PBEsol on HSE06 geometries gives a Si dangling bond (backed by three O) with added F (charge 0; 2.6 Å into the amorphous SiO2 from the interface; nearest its centre are F at 0.8 Å, Si at 0.8 Å and O at 2.0 Å) in a stack of SiO2 on Si(001) (model 4) (remark: atoms' shifts narrowly missed their lab check; one small model of the interface) an initial-state O 1s BE with the defect minus that without it, for one atom 4.2 Å from the defect center of 0.06 eV, an initial-state Si 2p BE with the defect minus that without it, for one atom 4.2 Å from the defect center of -0.06 eV and an initial-state Si 2p BE with the defect minus that without it, for one atom 4.4 Å from the defect center of -0.05 eV.
PBEsol on HSE06 geometries predicts that an O vacancy (charge 0; 5.7 Å into the amorphous SiO2 from the interface; nearest its centre are Si at 1.2 Å, Si at 1.4 Å and O at 2.2 Å) in a stack of amorphous SiO2 on amorphous InGaZnO4 (model 2) (remark: atoms' shifts narrowly missed their lab check; one small model of the interface) has a defect-induced O 1s core-level binding energy shift (initial-state approximation, single atom at 2.5 Å from the defect centre, higher-valued of 2 groups there) of 0.04 eV, an initial-state O 1s BE with the defect minus that without it, for one atom 2.6 Å from the defect center of 0.00 eV, an initial-state O 1s BE with the defect minus that without it, for one atom 3.1 Å from the defect center of 0.04 eV, an initial-state Si 2p BE with the defect minus that without it, for one atom 3.2 Å from the defect center of 0.06 eV, an initial-state ΔBE(Si 2p) due to the defect (avg. of 2 atoms, 3.4 Å from defect center) of 0.01 eV and an initial-state O 1s BE with the defect minus that without it, for one atom 3.5 Å from the defect center of 0.00 eV.
PBEsol on HSE06 geometries predicts that an As dangling bond (backed by two Ga and one As) (charge -1; 0.7 Å into the GaAs from the interface; nearest its centre are As at 0.0 Å, As at 2.5 Å and Ga at 2.5 Å) in a stack of Al2O3 film on the As-terminated GaAs(001) substrate (remark: atoms' shifts narrowly missed their lab check; one small model of the interface) has an initial-state ΔBE(O 1s) due to the defect (avg. of 2 atoms, 3.6 Å from defect center) of -0.49 eV, an initial-state As 3d BE with the defect minus that without it, for one atom 3.8 Å from the defect center of -0.20 eV, an initial-state As 3d BE with the defect minus that without it, for one atom 3.9 Å from the defect center of -0.20 eV, an initial-state ΔBE(Ga 2p) due to the defect (avg. of 2 atoms, 3.9 Å from defect center) of -0.21 eV, an initial-state As 3d BE with the defect minus that without it, for one atom 4.0 Å from the defect center of -0.22 eV and an initial-state ΔBE(O 1s) due to the defect (avg. of 2 atoms, 4.0 Å from defect center) of -0.22 eV.
PBEsol on HSE06 geometries predicts that interstitial H (charge +1; 1.3 Å into the amorphous HfO2 from the interface; nearest its centre are H at 0.0 Å, O at 1.0 Å and O at 2.4 Å) in a stack of bilayer of a-HfO2 on top of a-SiO2 (remark: atoms' shifts narrowly missed their lab check; one small model of the interface; includes a wider rearrangement of the stack) has an initial-state O 1s BE with the defect minus that without it, for one atom 1.0 Å from the defect center of 1.05 eV, an initial-state O 1s BE with the defect minus that without it, for one atom 2.4 Å from the defect center of 0.41 eV, an initial-state O 1s BE with the defect minus that without it, for one atom 2.6 Å from the defect center of 0.34 eV, a change in Hf 4f binding energy on introducing the defect (initial-state model, single atom, lower in value of 2 kinds of site 2.7 Å from the defect centre) of 0.16 eV, a defect-induced Hf 4f core-level binding energy shift (initial-state approximation, single atom at 2.7 Å from the defect centre, higher-valued of 2 groups there) of 0.27 eV and a defect-induced O 1s XPS binding energy shift in the initial-state approximation, averaged over the 2 atoms forming the lower-valued of 2 sets located 3.1 Å from the center of the defect of -0.15 eV.